First-principles data

the reaction CCHCHCHCHC* + O* → CCHCHCCHC* + OH* on Ru(10-11)
functional: harmonic transition-state theory on RPBE//rev-vdW-DF2
log10 of the forward rate constant in s⁻¹ (200 °C, per site at unit coverages): -1.1
log10 of the forward rate constant in s⁻¹ (300 °C, per site at unit coverages): 1.5
log10 of the forward rate constant in s⁻¹ (400 °C, per site at unit coverages): 3.2
log10 of the backward rate constant in s⁻¹ (300 °C, per site at unit coverages): 2.4

the reaction SiClF3* → SiClF2* + F* on Si-terminated tetragonal WSi2(112)
functional: harmonic transition-state theory on optB88-vdW//rev-vdW-DF2
remark: the same calculation in rev-vdW-DF2 missed its lab check on barriers
log10 of the forward rate constant in s⁻¹ (200 °C): 4.3
log10 of the forward rate constant in s⁻¹ (300 °C): 5.6
log10 of the forward rate constant in s⁻¹ (400 °C): 6.5
log10 of the backward rate constant in s⁻¹ (300 °C, per site at unit coverages): -3.8
log10 of the reaction probability per collision from the gas (300 °C): -7.3

the reaction ring-C6* → chain-C6* on Al/Ir-terminated IrAl(110), chain-C6: a chain of bare carbon atoms, ring-C6: a ring of bare carbon atoms
functional: harmonic transition-state theory on optB88-vdW//rev-vdW-DF2
remark: the same calculation in rev-vdW-DF2 missed its lab check on barriers
log10 of the forward rate constant in s⁻¹ (200 °C): 7.2
log10 of the forward rate constant in s⁻¹ (300 °C): 8.3
log10 of the forward rate constant in s⁻¹ (400 °C): 9.1
log10 of the backward rate constant in s⁻¹ (300 °C): -1.2

CoSi(100) surface reaction SiI3N(C(CH3)(NCH(CH3)2))(CH(CH3)2) → iPr-amd + SiI3 (Co/Si termination, all species adsorbed), iPr-amd: N,N'-diisopropylacetamidinate
functional: harmonic transition-state theory on rev-vdW-DF2
remark: this method missed its lab check on barriers; an adsorbate has partly split; a lower, chelated state may have been missed; only an estimate, as no saddle converged
log10 of the forward rate constant in s⁻¹ (200 °C): -5.6
log10 of the forward rate constant in s⁻¹ (300 °C): -2.3
log10 of the forward rate constant in s⁻¹ (400 °C): 0.0

hydrogen abstraction from N2H4* by acac*, yielding NH2NH* and Hacac*, on Mo(111), Hacac: acetylacetone (enol), acac: acetylacetonate
functional: harmonic transition-state theory on RPBE//rev-vdW-DF2
log10 of the forward rate constant in s⁻¹ (200 °C, per site at unit coverages): 6.2
log10 of the forward rate constant in s⁻¹ (300 °C, per site at unit coverages): 7.3
log10 of the forward rate constant in s⁻¹ (400 °C, per site at unit coverages): 8.1
log10 of the backward rate constant in s⁻¹ (300 °C, per site at unit coverages): 7.4

dissociation of adsorbed CH2CHC to adsorbed CHCHC and H on Sc/Si-terminated ScSi(010) (unit cell with c < a < b)
functional: harmonic transition-state theory on RPBE//rev-vdW-DF2
log10 of the forward rate constant in s⁻¹ (200 °C): 3.9
log10 of the forward rate constant in s⁻¹ (300 °C): 5.4
log10 of the forward rate constant in s⁻¹ (400 °C): 6.4
log10 of the backward rate constant in s⁻¹ (300 °C, per site at unit coverages): 3.2

reaction Ni(Cp)* + H* → Ni* + CpH* on Al/Ni-terminated NiAl(110)
functional: harmonic transition-state theory on r2SCAN+rVV10//rev-vdW-DF2
remark: the same calculation in rev-vdW-DF2 missed its lab check on barriers; the saddle is only one stage's, and another may be higher; DFT didn't follow the whole path
log10 of the forward rate constant in s⁻¹ (200 °C, per site at unit coverages): -18.8
log10 of the forward rate constant in s⁻¹ (300 °C, per site at unit coverages): -13.4
log10 of the forward rate constant in s⁻¹ (400 °C, per site at unit coverages): -9.6
log10 of the backward rate constant in s⁻¹ (300 °C, per site at unit coverages): 4.5

MoO(NH3)(OH)* dissociation to MoO(NH2)(OH)* and H* on the Mo/N termination of β-Mo2N(001)
functional: harmonic transition-state theory on rev-vdW-DF2
remark: this method missed its lab check on barriers; the barrier may be too low, as DFT didn't follow the whole path
log10 of the forward rate constant in s⁻¹ (200 °C): 2.1
log10 of the forward rate constant in s⁻¹ (300 °C): 3.9
log10 of the forward rate constant in s⁻¹ (400 °C): 5.1
log10 of the backward rate constant in s⁻¹ (300 °C, per site at unit coverages): 0.6

SiCl2F(ads) → SiClF(ads) + Cl(ads) on Si-terminated tetragonal MoSi2(112)
functional: harmonic transition-state theory on rev-vdW-DF2
remark: this method missed its lab check on barriers; the saddle has no imaginary mode on a rigid slab
log10 of the forward rate constant in s⁻¹ (200 °C): 10.6
log10 of the forward rate constant in s⁻¹ (300 °C): 10.9
log10 of the forward rate constant in s⁻¹ (400 °C): 11.2
log10 of the backward rate constant in s⁻¹ (300 °C, per site at unit coverages): 8.8

the reaction SiF2N(CH3)2* → SiFN(CH3)2* + F* on Si-terminated MnP-type RhSi(011) (axes b < a < c)
functional: harmonic transition-state theory on RPBE//rev-vdW-DF2
log10 of the forward rate constant in s⁻¹ (200 °C): 5.7
log10 of the forward rate constant in s⁻¹ (300 °C): 6.9
log10 of the forward rate constant in s⁻¹ (400 °C): 7.8
log10 of the backward rate constant in s⁻¹ (300 °C, per site at unit coverages): 5.3

dissociation of adsorbed cyclo[CCCH2CHCHCCHCH] into cyclo[CCCHCHCCHCHCH]* and H* on Rh(111)
functional: harmonic transition-state theory on r2SCAN+rVV10//rev-vdW-DF2
remark: the same calculation in rev-vdW-DF2 missed its lab check on barriers; the slab's lower magnetic state isn't used
log10 of the forward rate constant in s⁻¹ (200 °C): 7.4
log10 of the forward rate constant in s⁻¹ (300 °C): 8.4
log10 of the forward rate constant in s⁻¹ (400 °C): 9.2
log10 of the backward rate constant in s⁻¹ (300 °C, per site at unit coverages): 3.6

bond-breaking step that turns adsorbed CH3NCH2 into adsorbed CH3NCH plus hydrogen adatom on Al/Rh-terminated RhAl(110)
functional: harmonic transition-state theory on optB88-vdW//rev-vdW-DF2
remark: the same calculation in rev-vdW-DF2 missed its lab check on barriers
log10 of the forward rate constant in s⁻¹ (200 °C): 10.6
log10 of the forward rate constant in s⁻¹ (300 °C): 11.0
log10 of the forward rate constant in s⁻¹ (400 °C): 11.4
log10 of the backward rate constant in s⁻¹ (300 °C, per site at unit coverages): 7.3
log10 of the reaction probability per collision from the gas (300 °C): 0.0

Al(CH3)3F* ⟶ Al(CH3)3* + F* at the Al-terminated (110) facet of γ-phase TiAl
functional: harmonic transition-state theory on optB88-vdW//rev-vdW-DF2
remark: the same calculation in rev-vdW-DF2 missed its lab check on barriers; the surface itself rearranges; DFT didn't follow the whole path; further bonds break past the saddle
log10 of the forward rate constant in s⁻¹ (200 °C): 3.7
log10 of the forward rate constant in s⁻¹ (300 °C): 5.0
log10 of the forward rate constant in s⁻¹ (400 °C): 6.0
log10 of the backward rate constant in s⁻¹ (300 °C, per site at unit coverages): 8.0

elementary step H2O(ads) + I(ads) → HI(ads) + OH(ads) on the Si-terminated (10-12) surface of TaSi2
functional: harmonic transition-state theory on rev-vdW-DF2
remark: this method missed its lab check on barriers; the surface itself rearranges
log10 of the forward rate constant in s⁻¹ (200 °C, per site at unit coverages): 4.7
log10 of the forward rate constant in s⁻¹ (300 °C, per site at unit coverages): 6.0
log10 of the forward rate constant in s⁻¹ (400 °C, per site at unit coverages): 6.8

reaction NiCp2* → Ni(cyclo[CCHCHCHCH])(Cp)* + H* on Ni/Si-terminated NiSi(111) precovered with 2.6 Si per nm², simulation cell of 1.54 nm² in the surface plane
functional: harmonic transition-state theory on r2SCAN+rVV10//rev-vdW-DF2
remark: the same calculation in rev-vdW-DF2 missed its lab check on clean surfaces' barriers; may be too fast, as any rise to the separated fragments isn't counted
log10 of the forward rate constant in s⁻¹ (200 °C): 3.5
log10 of the forward rate constant in s⁻¹ (300 °C): 5.4
log10 of the forward rate constant in s⁻¹ (400 °C): 6.7
log10 of the reaction probability per collision from the gas (300 °C): -1.0

loss of one H atom from adsorbed SiHCl to the surface, forming SiCl* and H*, on Si-terminated NbSi2(10-12)
functional: harmonic transition-state theory on RPBE//rev-vdW-DF2
log10 of the forward rate constant in s⁻¹ (200 °C): 11.9
log10 of the forward rate constant in s⁻¹ (300 °C): 12.1
log10 of the forward rate constant in s⁻¹ (400 °C): 12.3
log10 of the backward rate constant in s⁻¹ (300 °C, per site at unit coverages): 9.4

the reaction CH3CH* → CH3C* + H* on Ir(111)
functional: harmonic transition-state theory on rev-vdW-DF2
remark: this method missed its lab check on barriers; the saddle is mainly another motion than the bond's breaking
log10 of the forward rate constant in s⁻¹ (200 °C): 12.3
log10 of the forward rate constant in s⁻¹ (300 °C): 12.4
log10 of the forward rate constant in s⁻¹ (400 °C): 12.4
log10 of the backward rate constant in s⁻¹ (300 °C, per site at unit coverages): 2.9

breakdown of CH3C already adsorbed on Al/Sc-terminated Al3Sc(111) into CH3* and adsorbed C
functional: harmonic transition-state theory on optB88-vdW//rev-vdW-DF2
remark: the same calculation in rev-vdW-DF2 missed its lab check on barriers
log10 of the forward rate constant in s⁻¹ (200 °C): -3.8
log10 of the forward rate constant in s⁻¹ (300 °C): -0.7
log10 of the forward rate constant in s⁻¹ (400 °C): 1.5

Ta(NH)I5* + H* → Ta(NH)I4* + HI* on the N-terminated ε-TaN(10-11) surface
functional: harmonic transition-state theory on optB88-vdW//rev-vdW-DF2
remark: the same calculation in rev-vdW-DF2 missed its lab check on barriers; a pose with a barely broken bond is lower; the barrier may be far too high, as the path may not begin at the reactant's lowest pose; probably too high; only an estimate, as no saddle converged
log10 of the forward rate constant in s⁻¹ (200 °C, per site at unit coverages): -8.0
log10 of the forward rate constant in s⁻¹ (300 °C, per site at unit coverages): -3.9
log10 of the forward rate constant in s⁻¹ (400 °C, per site at unit coverages): -1.1

reaction AlH2(acac)* → AlH2* + acac* on Al-terminated θ-CuAl2(001), acac: acetylacetonate
functional: harmonic transition-state theory on RPBE//rev-vdW-DF2
remark: the surface itself rearranges; DFT didn't follow the whole path
log10 of the forward rate constant in s⁻¹ (200 °C): 4.6
log10 of the forward rate constant in s⁻¹ (300 °C): 6.1
log10 of the forward rate constant in s⁻¹ (400 °C): 7.2
log10 of the backward rate constant in s⁻¹ (300 °C, per site at unit coverages): 6.6

scission of CH2N* into CH2* and N* on the (011) face of IrSi terminated by Si (axes b < a < c)
functional: harmonic transition-state theory on RPBE//rev-vdW-DF2
log10 of the forward rate constant in s⁻¹ (200 °C): -11.2
log10 of the forward rate constant in s⁻¹ (300 °C): -7.2
log10 of the forward rate constant in s⁻¹ (400 °C): -4.4
log10 of the backward rate constant in s⁻¹ (300 °C, per site at unit coverages): 3.7

reaction SiCl3CH3* → CH3* + SiCl3* on Si-terminated PtSi(011) (axes b < a < c)
functional: harmonic transition-state theory on rev-vdW-DF2
remark: this method missed its lab check on barriers
log10 of the forward rate constant in s⁻¹ (200 °C): -4.8
log10 of the forward rate constant in s⁻¹ (300 °C): -1.8
log10 of the forward rate constant in s⁻¹ (400 °C): 0.3
log10 of the backward rate constant in s⁻¹ (300 °C, per site at unit coverages): -12.7
log10 of the reaction probability per collision from the gas (300 °C): -14.7

breakup of surface-bound HN(CH3)2 into surface-bound N(CH3)2 and H fragments on (021)-oriented, Si-terminated C49 TiSi2 (crystal axes chosen so that a < c < b)
functional: harmonic transition-state theory on r2SCAN+rVV10//rev-vdW-DF2
remark: the same calculation in rev-vdW-DF2 missed its lab check on barriers
log10 of the forward rate constant in s⁻¹ (200 °C): 4.6
log10 of the forward rate constant in s⁻¹ (300 °C): 6.0
log10 of the forward rate constant in s⁻¹ (400 °C): 7.0
log10 of the backward rate constant in s⁻¹ (300 °C, per site at unit coverages): 0.7
log10 of the reaction probability per collision from the gas (300 °C): -0.9

the reaction SiI3N(C(CH3)(NCH3))(CH3)* → Me-amd* + SiI3* on Si-terminated NiSi2(111), Me-amd: N,N'-dimethylacetamidinate
functional: harmonic transition-state theory on RPBE//rev-vdW-DF2
remark: a lower, chelated state may have been missed; only an estimate, as no saddle converged; the reactant is unbound in this method, so this means little
log10 of the forward rate constant in s⁻¹ (200 °C): 13.0
log10 of the forward rate constant in s⁻¹ (300 °C): 13.1
log10 of the forward rate constant in s⁻¹ (400 °C): 13.1